Ga-site-doped InGaZnO4 (R3m, Sn/(Sn + Ga) = 6.25 at.%, N_Sn = 7.7×10²⁰ cm⁻³), crystal with separate Ga and Zn layers, neutral dopants in a periodic supercell, undoped r2SCAN lattice parameters, without SOC by LAK on r2SCAN geometries (remark: the same calculation in HSE06 missed its lab check) -> calculated shift in bandgap energy from the undoped to the doped crystal (host-like band edges) -0.085 eV
lead-doped SiGe (F-43m) with a dopant concentration of 7.3×10²⁰ atoms/cm³ (3.12% of the germanium replaced), neutral dopants arranged periodically in an ordered alloy, fixed undoped r2SCAN cell, without spin-orbit interaction by r2SCAN (remark: the same calculation in HSE06 missed its lab check) -> calculated shift in bandgap energy from the undoped to the doped crystal (host-like band edges) -0.048 eV
P6_3mc GaN with a substitutional O_N concentration of 9.2×10²⁰ cm⁻³ (2.08% of N sites), neutral dopants in a periodic supercell, undoped r2SCAN lattice parameters, without SOC by LAK on r2SCAN geometries (remark: the same calculation in HSE06 missed its lab check) -> calculated shift in bandgap energy from the undoped to the doped crystal (host-like band edges) -0.100 eV
heavily silicon-doped GaAs (F-43m, 1.4×10²¹ dopant atoms/cm³ on 6.25% of the arsenic sites), neutral dopants in a periodic supercell, undoped r2SCAN lattice parameters, without SOC by LAK on r2SCAN geometries (remark: the same calculation in HSE06 missed its lab check) -> calculated shift in bandgap energy from the undoped to the doped crystal (host-like band edges) 0.001 eV
2H-MoS2 (P63/mmc) with V on 4.17% of the Mo sites (7.7×10²⁰ cm⁻³), bulk layered crystal, periodic array of neutral dopants, at the undoped r2SCAN+rVV10 lattice, no spin-orbit coupling by HSE06 on r2SCAN+rVV10 geometries (remark: this method missed its lab check) -> calculated shift in bandgap energy from the undoped to the doped crystal (host-like band edges) -0.114 eV
Ta-substituted 2H-WSe2 (P63/mmc, 12.5% of the W sublattice, 2.0×10²¹ dopants/cm³), layered bulk, neutral dopants in a periodic supercell, undoped r2SCAN+rVV10 lattice parameters, without SOC by r2SCAN on r2SCAN+rVV10 geometries (remark: the same calculation in HSE06 missed its lab check) -> calculated shift in bandgap energy from the undoped to the doped crystal (host-like band edges) -0.091 eV
silicon (space group Fd-3m) substitutionally doped with tin to 9.2×10²⁰ atoms/cm³ (1.85 atomic percent), neutral dopants in a periodic supercell, undoped r2SCAN lattice parameters, without SOC by TASK on r2SCAN geometries (remark: the same calculation in HSE06 missed its lab check) -> calculated shift in bandgap energy from the undoped to the doped crystal (host-like band edges) -0.064 eV
4H-SiC (P63mc) with Bi on 1.56% of the Si sites (7.6×10²⁰ cm⁻³), periodic array of neutral dopants, site beside 4 C (quasi-cubic), at the undoped r2SCAN lattice, site symmetry 3m, no spin-orbit coupling by TASK on r2SCAN geometries (remark: not checked against measurements; another form is close in energy, and other methods may prefer it) -> calculated shift in bandgap energy from the undoped to the doped crystal (host-like band edges) -0.006 eV